DFT results

We ran r2SCAN on TaNb3Pd2Si4 (tantalum niobium palladium silicide) in Cm, no. 8 and found that its volume per atom is 15.2 Å³ per atom.